Simulation summary

r2SCAN+D3(BJ)-ATM run on NbPd12Sc3 (P4/mmm, no. 123), V(Pd)⁰ (site 3 of 5), cell size N_atoms = 32 finished: DOS within ~0.4 eV of EF = 0.342 states/eV per atom
r2SCAN-L run on C2SiV (P3m1, no. 156), Vac(C)⁰ (site 1 of 6), cell size N_atoms = 48 finished: DOS within ~0.4 eV of EF = 0.401 states/eV per atom
PBEsol+DMFT run on Cr4Te8V (P-3m1, no. 164) finished: largest long-lived d-shell local moment in the paramagnetic state = 3.267 Bohr magnetons, largest instantaneous d-shell magnetic moment = 3.507 Bohr magnetons
MACE-MPA-0 (machine-learned potential) run on Pt4Rh4W (I4/mmm, no. 139), (100) slab, 8.2 Å slab finished: surface energy per unit area = 2.21 J/m²
r²SCAN run on ditantalum silicide (Ta2Si) (Pnma, no. 62), (100) slab, 16.8 Å slab finished: calculated band gap Eg = 0.00 eV [observed: bulk Ta2Si (I4/mcm): band gap 0 eV (metallic, no gap)]
MACE-MPA-0 (machine-learned potential) run on AlCoHf (P31m, no. 157), V(Co)⁰ (6-fold site), 27-atom host supercell, chemical potentials taken from the elemental phases finished: defect formation enthalpy ΔHf = 1.09 eV
MS0 run on AgCu2SbTe4 (I-42m), neutral Sb vacancy, 40-atom cell, from the pure elements (remark: doubtful: it includes the strain energy of another functional's geometry) finished: defect formation enthalpy ΔHf = 1.98 eV
r²SCAN run on CaMg4Pt2Sr (Pm, no. 6) finished: lattice constant a = 4.297 Å, b-axis lattice constant = 8.112 Å, length of lattice vector c = 5.866 Å, density ρ = 5.368 g/cm^3, average nearest-neighbour interatomic distance = 2.826 Å, average distance between Ca and its 13 nearest neighbours = 3.424 Å